DFT results

Within r2SCAN+rVV10, C₇H₃AgN₂O₂S (space group P2₁/c) is found to have a silver electric field gradient (V_zz) of 10.9 ×10²¹ V/m², an EFG asymmetry (Ag) of 0.29, a sulfur electric field gradient (V_zz) of 19.4 ×10²¹ V/m², an EFG asymmetry (S) of 0.50, an absolute value of the nuclear quadrupole coupling constant of sulfur of 32.6 MHz and a highest zero-field quadrupole resonance frequency of the S nuclei of 16.9 MHz. Within r2SCAN, BaPd (space group P63/mmc) is found to have a barium electric field gradient (V_zz) of 10.1 ×10²¹ V/m², an EFG asymmetry (Ba) of 0.00, an absolute value of the nuclear quadrupole coupling constant of barium of 57.8 MHz, a highest zero-field quadrupole resonance frequency of the Ba nuclei of 28.9 MHz, a palladium electric field gradient (V_zz) of -15.4 ×10²¹ V/m² and an EFG asymmetry (Pd) of 0.00.